crystal, symmetry, theory, lattice parameter a [Å], unit cell dimension c [Å], calculated density [g/cm^3], average distance from each atom to its closest neighbor [Å]
Hf2TiN3, I4/mmm, DFT (PBEsol), 3.123, 13.27, 11.47, 2.168